Q: What does harmonic transition-state theory on r²SCAN+rVV10//rev-vdW-DF2 give for the reaction Mo(CH2CHCH2)Cp(CO)2* → Mo(CH2CHCH)Cp(CO)2* + H* on Mo(110) precovered with 1.7 (Cp) per nm² (1.75 nm² cell) (remark: the same calculation in rev-vdW-DF2 missed its lab check on clean surfaces' barriers; no saddle, as the path falls straight to the products; may be too fast, as any rise to the separated fragments isn't counted)?
A: The log10(s<sub>r</sub>) at 300 °C, with s<sub>r</sub> the reactive sticking coefficient without blocking by the layer is 0.0.